Calculated properties

According to r2SCAN, HfW2O8 [C2/c] has a volume of 13.1 Å³ per atom.
According to r2SCAN, CuMg4V3O12 [I-42d] has a net moment of 0.00 μB per atom.
At the r2SCAN+rVV10 level, As4S4 [C2/c] shows a net moment of 0.00 μB per atom.
According to HSE06, as a correction to r2SCAN+rVV10, the (001) surface of NaLi10Ca4NbSi4S20 [C2] (remark: a learned potential puts a cut that couldn't be used 0.07 J/m² lower) has an ionisation energy by HSE06 at the most stable face of 7.12 eV and an electron affinity by HSE06 of 4.73 eV.